Calculations on NaLi2Bi (R3m) with PET-OMat-S (machine-learned potential) yield a bulk modulus of 15 GPa. With DFT-LDA, we obtain for In3GaSbPAs2 (Cm) a bulk modulus of 59 GPa.